DFT results

When diffusion of the pair of substitutional Cu and a vacancy on Ni sites along the (011) twin boundary in MnP-type NiSi is calculated with RPBE (remark: not checked against measurements), the defect segregation energy with respect to bulk NiSi (negative = bound) is -0.46 eV.